At the PBEsol level, a (100) film of GaAl2As3 (t_film ≈ 10 Å, surface ∥ parent {110}_cubic, outermost As → P) shows an EA of 4.6 eV.